the reaction Ru(chd)(CO)3* + O* → Ru(CO)3* + cyclo[CH(O)CH2CH2CHCHCH]* on Ru(0001), chd: 1,3-cyclohexadiene by harmonic transition-state theory on r²SCAN+rVV10//rev-vdW-DF2 (remark: the same calculation in rev-vdW-DF2 missed its lab check on barriers; only an estimate, as no saddle converged) => lg(kf/s⁻¹) at 200 °C, site-normalised, unit coverages -15.3, lg(kf/s⁻¹) at 300 °C, site-normalised, unit coverages -9.9, lg(kf/s⁻¹) at 400 °C, site-normalised, unit coverages -6.1, log10(k_rev/s⁻¹) at 300 °C, per site at unit coverages -7.7
*CH3N(CH2)NH2 → *CH3N(CH)NH2 + *H over Rh(111) by harmonic transition-state theory on r²SCAN+rVV10//rev-vdW-DF2 (remark: the same calculation in rev-vdW-DF2 missed its lab check on barriers; the slab's lower magnetic state isn't used) => log10 k_fwd (s⁻¹) at 200 °C 8.1, log10 k_fwd (s⁻¹) at 300 °C 9.0, log10 k_fwd (s⁻¹) at 400 °C 9.6, log10(k_rev/s⁻¹) at 300 °C, per site at unit coverages 6.7
the reaction MoO2(acac)2* → MoO(acac)2* + O* on Mo(110) precovered with 9.1 H per nm², 1.75 nm² cell, acac: acetylacetonate by harmonic transition-state theory on optB88-vdW//rev-vdW-DF2 (remark: the same calculation in rev-vdW-DF2 missed its lab check on clean surfaces' barriers; the barrier may be too high, as the path starts above the reactants' lowest state; only an estimate, as no saddle converged; may be too fast, as any rise to the separated fragments isn't counted) => log10 k_fwd (s⁻¹) at 200 °C 6.2, log10 k_fwd (s⁻¹) at 300 °C 7.3, log10 k_fwd (s⁻¹) at 400 °C 8.1, log10(reaction probability per collision from the gas) at 300 °C, site blocking by the layer ignored 0.0
reaction Ir(CH2CHCHCH2)(Cp)* + H* → Ir(CH2CHCHCH2)* + CpH* on Ir(211) by harmonic transition-state theory on RPBE//rev-vdW-DF2 (remark: the barrier may be far too high, as the path may not begin at the reactant's lowest pose; DFT didn't follow the whole path) => lg(kf/s⁻¹) at 200 °C, site-normalised, unit coverages -11.5, lg(kf/s⁻¹) at 300 °C, site-normalised, unit coverages -7.2, lg(kf/s⁻¹) at 400 °C, site-normalised, unit coverages -4.2, log10(k_rev/s⁻¹) at 300 °C, per site at unit coverages -24.0
SiCl3* dissociation into SiCl2* and Cl* on the Si-terminated C49-TiSi2(021) surface (a < c < b) by harmonic transition-state theory on r²SCAN+rVV10//rev-vdW-DF2 (remark: the same calculation in rev-vdW-DF2 missed its lab check on barriers) => log10 k_fwd (s⁻¹) at 200 °C 6.8, log10 k_fwd (s⁻¹) at 300 °C 7.8, log10 k_fwd (s⁻¹) at 400 °C 8.5, log10(k_rev/s⁻¹) at 300 °C, per site at unit coverages 2.2
*CH3N → *CH2N + *H on the N/Ti-terminated TiN(100) facet by harmonic transition-state theory on optB88-vdW//rev-vdW-DF2 (remark: the same calculation in rev-vdW-DF2 missed its lab check on barriers) => log10 k_fwd (s⁻¹) at 200 °C 3.2, log10 k_fwd (s⁻¹) at 300 °C 4.8, log10 k_fwd (s⁻¹) at 400 °C 5.9, log10(k_rev/s⁻¹) at 300 °C, per site at unit coverages 9.7
the reaction CHOH* → CH* + OH* on Si-terminated NbSi2(10-12) by harmonic transition-state theory on r²SCAN+rVV10//rev-vdW-DF2 (remark: the same calculation in rev-vdW-DF2 missed its lab check on barriers; the surface itself rearranges) => log10 k_fwd (s⁻¹) at 200 °C 6.8, log10 k_fwd (s⁻¹) at 300 °C 8.0, log10 k_fwd (s⁻¹) at 400 °C 8.8
the reaction MoO(H2O)(NH2)* → MoO(NH2)* + H2O* on Mo/N-terminated β-Mo2N(001) by harmonic transition-state theory on optB88-vdW//rev-vdW-DF2 (remark: the same calculation in rev-vdW-DF2 missed its lab check on barriers; the saddle is mainly another motion than the bond's breaking) => log10 k_fwd (s⁻¹) at 200 °C 10.0, log10 k_fwd (s⁻¹) at 300 °C 10.6, log10 k_fwd (s⁻¹) at 400 °C 11.0, log10(k_rev/s⁻¹) at 300 °C, per site at unit coverages 9.4
conversion of surface-bound cyclopentadienyl into surface-bound cyclo[CCHCHCHCH] and an adsorbed hydrogen atom on the Al/Co-terminated (110) face of CoAl by harmonic transition-state theory on RPBE//rev-vdW-DF2 => log10 k_fwd (s⁻¹) at 200 °C 7.9, log10 k_fwd (s⁻¹) at 300 °C 8.9, log10 k_fwd (s⁻¹) at 400 °C 9.7, log10(k_rev/s⁻¹) at 300 °C, per site at unit coverages 9.0
the reaction CO2* → CO* + O* on Si-terminated CoSi2(111) by harmonic transition-state theory on optB88-vdW//rev-vdW-DF2 (remark: the same calculation in rev-vdW-DF2 missed its lab check on barriers; the barrier may be too low, as DFT didn't follow the whole path) => log10 k_fwd (s⁻¹) at 200 °C 6.8, log10 k_fwd (s⁻¹) at 300 °C 8.1, log10 k_fwd (s⁻¹) at 400 °C 9.0, log10(k_rev/s⁻¹) at 300 °C, per site at unit coverages 4.2, reactive sticking coefficient at 300 °C (log10) -3.4
the reaction C6H6* → cyclo[CCHCHCHCHCH]* + H* on Si-terminated tetragonal WSi2(112) by harmonic transition-state theory on RPBE//rev-vdW-DF2 (remark: the reactant is unbound in this method, so this means little) => log10 k_fwd (s⁻¹) at 200 °C 5.8, log10 k_fwd (s⁻¹) at 300 °C 7.3, log10 k_fwd (s⁻¹) at 400 °C 8.4
*SiCl2CH3 → *SiClCH3 + *Cl over Ni(111) by harmonic transition-state theory on rev-vdW-DF2 (remark: this method missed its lab check on barriers) => log10 k_fwd (s⁻¹) at 200 °C 12.6, log10 k_fwd (s⁻¹) at 300 °C 12.6, log10 k_fwd (s⁻¹) at 400 °C 12.6, log10(k_rev/s⁻¹) at 300 °C, per site at unit coverages 7.7
reaction MoH(Cp)* → MoH* + (Cp)* on Si-terminated hexagonal MoSi2(10-11) by harmonic transition-state theory on r²SCAN+rVV10//rev-vdW-DF2 (remark: the same calculation in rev-vdW-DF2 missed its lab check on barriers; the saddle has no imaginary mode on a rigid slab) => log10 k_fwd (s⁻¹) at 200 °C -17.7, log10 k_fwd (s⁻¹) at 300 °C -12.3, log10 k_fwd (s⁻¹) at 400 °C -8.5, log10(k_rev/s⁻¹) at 300 °C, per site at unit coverages 8.1
the reaction CH3CH2CH2CH2* → CH3CH2CH2CH* + H* on Ru/Si-terminated CsCl-type RuSi(110) by harmonic transition-state theory on optB88-vdW//rev-vdW-DF2 (remark: the same calculation in rev-vdW-DF2 missed its lab check on barriers) => log10 k_fwd (s⁻¹) at 200 °C 4.6, log10 k_fwd (s⁻¹) at 300 °C 6.1, log10 k_fwd (s⁻¹) at 400 °C 7.1, log10(k_rev/s⁻¹) at 300 °C, per site at unit coverages 9.6
the reaction AlH2I* → AlH2* + I* on Al-terminated γ-TiAl(110) by harmonic transition-state theory on optB88-vdW//rev-vdW-DF2 (remark: the same calculation in rev-vdW-DF2 missed its lab check on barriers; a bond is so stretched that an adsorbate may be little more than its pieces) => log10 k_fwd (s⁻¹) at 200 °C 8.9, log10 k_fwd (s⁻¹) at 300 °C 9.6, log10 k_fwd (s⁻¹) at 400 °C 10.1
elementary step SiCl2F* → SiCl2* + F* on the Si-terminated (011) surface of MnP-type RhSi (axes b < a < c) by harmonic transition-state theory on RPBE//rev-vdW-DF2 => log10 k_fwd (s⁻¹) at 200 °C 9.9, log10 k_fwd (s⁻¹) at 300 °C 10.4, log10 k_fwd (s⁻¹) at 400 °C 10.7, log10(k_rev/s⁻¹) at 300 °C, per site at unit coverages 4.8
reaction Ni(iPr-dad)2* → Ni(iPr-dad)* + iPr-dad* on Ni-terminated δ-Ni2Si(100) (axes b < a < c), iPr-dad: 1,4-diisopropyl-1,4-diazabutadiene by harmonic transition-state theory on rev-vdW-DF2 (remark: this method missed its lab check on barriers) => log10 k_fwd (s⁻¹) at 200 °C 1.7, log10 k_fwd (s⁻¹) at 300 °C 3.7, log10 k_fwd (s⁻¹) at 400 °C 5.0, log10(k_rev/s⁻¹) at 300 °C, per site at unit coverages -17.1, reactive sticking coefficient at 300 °C (log10) 0.0
surface reaction AlI* ⟶ Al* + I* on the Al/Ni-terminated NiAl(110) slab by harmonic transition-state theory on rev-vdW-DF2 (remark: this method missed its lab check on barriers) => log10 k_fwd (s⁻¹) at 200 °C 5.7, log10 k_fwd (s⁻¹) at 300 °C 6.9, log10 k_fwd (s⁻¹) at 400 °C 7.7, log10(k_rev/s⁻¹) at 300 °C, per site at unit coverages 10.9, reactive sticking coefficient at 300 °C (log10) 0.0